| crystal | functional | remark | E^f [eV] |
|---|---|---|---|
| fourfold vacancy beside Sc in polar HfO2 at Δμ(O) = −2.6 eV | VASP (HSE06 single points, Freysoldt) | Fermi level 2 eV below the conduction edge | 3.02 |